Calculated properties

At the r2SCAN+rVV10 level, Li2ZnSnTe4 (I-4) shows a heat of formation of -0.65 eV per atom. At the r2SCAN level, Mg3Zn5Pt4O16 (Cm) shows an average volume per atom of 11.1 Å^3/atom. At the r2SCAN level, Zr3Be4Si2 (P-3m1) shows a modulus of rigidity of 98 GPa and an elastic modulus of 237 GPa. According to r2SCAN, KBiO3 (R-3) has an average volume per atom of 17.1 Å^3/atom. According to r2SCAN, CaCu3Ti2Ta2O12 (Pn-3) has a heat of formation of -2.56 eV per atom. At the HSE06+D3 level, RaS (Cmcm) shows a total magnetic moment per atom of 0.00 μ_B/atom. According to PBEsol, Ni2Ge (P-62m) has a total magnetic moment per atom of 0.00 μ_B/atom. According to r2SCAN+rVV10, NaLiBiSbSe4 (P2/m) has a heat of formation of -0.77 eV per atom. At the r2SCAN level, RbNi15N3 (Cmmm) (remark: the magnetic order is undecided) shows a total magnetic moment per atom of 0.32 μ_B/atom. According to r2SCAN, YRuSi2 (Cmcm) has an average volume per atom of 17.6 Å^3/atom. According to r2SCAN, BaMgSi (P4/nmm) has a heat of formation of -0.48 eV per atom. At the r2SCAN+rVV10 level, the (110) surface of RaSrTi2O6 (Pm-3m) shows a surface energy γ of 1.47 J m-2. At the r2SCAN+rVV10 level, Co2GaSb (P21) (remark: the magnetic order is undecided) shows a maximum on-site magnetic moment of 0.99 μB, a magnetization of 0.00 T, a spin polarization ratio at the Fermi energy (absolute value) of 0.00 % and an E(lowest non-FM order) − E(FM) of -2 meV per magnetic atom. According to r2SCAN, Ni5Be4Si2 (Immm) has an average volume per atom of 9.8 Å^3/atom. According to HSE06, Al2SiSe (P-4m2) has a calculated band-gap energy of 1.08 eV. At the r2SCAN level, Ti2AuB (Cmcm) shows a crystallographic density Dx of 9.22 g/cc, an energy above the convex hull of competing phases of 48 meV atom⁻¹, a cohesive energy Ec of 5.39 eV per atom and a N(EF) of 0.50 per eV per atom. According to r2SCAN+rVV10, Sn4SbTe2 (R-3m) has an average volume per atom of 29.8 Å^3/atom. At the r2SCAN+rVV10 level, Cd2In2Se5 (R3m) (without spin polarization) shows a heat of formation of -0.68 eV per atom. According to HSE06, scheelite-type PbWO4 has a calculated band-gap energy of 4.43 eV. Experiment gives it a band gap of 3.9 eV (scheelite). At the r2SCAN level, ScCrO3 (Pnma) shows an average volume per atom of 9.9 Å^3/atom. According to r2SCAN, Ni3Ga3Ge2 (R3m) has a heat of formation of -0.29 eV per atom. At the the study of doping limits (r2SCAN+rVV10, against HSE06's band edges) level, Hg2CdTeSeS (Cc) shows an EF − EV at the p-type doping limit of -0.07 eV and an n-type dopability limit below the conduction-band minimum (CBM) of -0.65 eV. According to r2SCAN, MgAl3As3Te (Pmc21) has an average volume per atom of 25.2 Å^3/atom. According to r2SCAN+rVV10, Ca2HgN2 (I4/mmm) has a heat of formation of -0.73 eV per atom. At the a calculation of effective masses (r2SCAN on HSE06's structure, without spin-orbit coupling) level, Be2Ga5P5Se2 (Imm2) shows a splitting between the spin-up and spin-down valence band maxima of 0.00 eV. According to r2SCAN, Ni3Al4O9 (C2/m) has a maximum on-site magnetic moment of 1.57 μB, a magnetization of 0.00 T and an E(lowest non-FM order) − E(FM) of -135 meV per magnetic atom. At the HSE06 level, K2Sb4O11 (Pmma) shows a calculated minimum direct band gap of 3.70 eV. According to r2SCAN+D4, Lu2Se3 (R-3m) has a heat of formation of -2.02 eV per atom. At the r2SCAN+U level, NiIn3V4O16 (P-1) (remark: the magnetic order is undecided) shows a total magnetic moment per atom of 0.04 μ_B/atom. According to r2SCAN+rVV10, TeO3 (Cmcm) has a crystallographic density Dx of 5.54 g/cc, an energy above the convex hull of competing phases of 42 meV atom⁻¹ and a cohesive energy Ec of 3.73 eV per atom. As measured, TeO3 (amorphous) has a density of 5075 kg/m³, or 5.075 g/cm³. At the r2SCAN level, Ca16La7ZnSb8O48 (P1) (remark: the magnetic order is undecided) shows a total magnetic moment per atom of 0.01 μ_B/atom. At the HSE06 level, MgScCrS4 (Imma) shows a calculated minimum direct band gap of 2.67 eV.